DFT results

Zn6S5Se (space group C222)
functional: PBEsol
ΔH_f: -0.80 eV atom⁻¹

rhombohedral indium gold antimonide InAu2Sb (space group R-3m, no. 166)
functional: BEEF-vdW
ΔH_f: -0.07 eV atom⁻¹

monoclinic TaNb3P2N2 (space group Cm, no. 8)
functional: r2SCAN+rVV10
ΔH_f: -0.98 eV atom⁻¹

V4CrMn (space group P4/mmm)
functional: RPA@r2SCAN
ΔH_f: -0.14 eV atom⁻¹

trigonal Ba-Ag-Au compound Ba2AgAu (space group P3m1, no. 156)
functional: MACE-MPA-0 (machine-learned potential)
ΔH_f: -0.32 eV atom⁻¹

YCu2Sn (space group Fm-3m)
functional: r2SCAN-L
ΔH_f: -0.34 eV atom⁻¹

Ti3MoSi2 (space group Cmmm)
functional: PET-OMAD-S (machine-learned potential)
ΔH_f: -0.61 eV atom⁻¹

tetragonal Tl2At3 (space group I4_1/amd, no. 141)
functional: vdW-DF-cx
remark: doubtful: it includes the strain energy of another functional's geometry
ΔH_f: -0.55 eV atom⁻¹

BaPt3Cu2 (space group P6/mmm)
functional: rev-vdW-DF2
remark: doubtful: it includes the strain energy of another functional's geometry
ΔH_f: -0.51 eV atom⁻¹

BaMg2Zn (space group R3m)
functional: MACE-MPA-0 (machine-learned potential)
ΔH_f: -0.07 eV atom⁻¹

orthorhombic Mg-Cd-Sc-Zn compound Mg2CdSc6Zn3 (space group Cmmm, no. 65)
functional: HSE06
ΔH_f: -0.27 eV atom⁻¹

monoclinic CuAgPb2N2O2 (space group Pm, no. 6)
functional: HSE06
remark: doubtful: it relaxed to a cell whose proportions differ from the given one's by over 8%
ΔH_f: 0.27 eV atom⁻¹

trigonal sodium strontium scandium fluoride NaSrScF6 (space group P312, no. 149)
functional: PET-MAD-S 1.6 (machine-learned potential)
ΔH_f: -4.00 eV atom⁻¹

rhombohedral magnesium indium niobium oxide Mg2InNbO6 (space group R3, no. 146)
functional: MACE-MPA-0 (machine-learned potential)
ΔH_f: -2.54 eV atom⁻¹

Tl2PBi (space group I-42d)
functional: PBEsol
ΔH_f: 0.24 eV atom⁻¹

tetragonal Hf-Sc-Cu compound HfScCu (space group I4mm, no. 107)
functional: r2SCAN
ΔH_f: -0.09 eV atom⁻¹

monoclinic La2Al2Se3S (space group Cm, no. 8)
functional: PBEsol
ΔH_f: -1.42 eV atom⁻¹

orthorhombic cesium mercury gallium selenide CsHg2GaSe4 (space group I222, no. 23)
functional: HSE06
ΔH_f: -0.71 eV atom⁻¹

orthorhombic Al-Ru-Ga compound AlRuGa (space group Pmmm, no. 47)
functional: r2SCAN
ΔH_f: -0.46 eV atom⁻¹

orthorhombic WNbCSi (space group Pmm2, no. 25)
functional: MS0
ΔH_f: 0.10 eV atom⁻¹

IrCu (space group P4/nmm)
functional: HSE06
remark: doubtful: it includes the strain energy of another functional's geometry
ΔH_f: 0.05 eV atom⁻¹

GaAl3N2As2 (space group Cm)
functional: PBEsol
ΔH_f: -0.51 eV atom⁻¹

trigonal SnGeTe3 (space group P-31m, no. 162)
functional: rVV10
ΔH_f: -0.13 eV atom⁻¹

HfSnZrSe5Te (space group Cm)
functional: rev-vdW-DF2
remark: doubtful: it includes the strain energy of another functional's geometry
ΔH_f: -0.90 eV atom⁻¹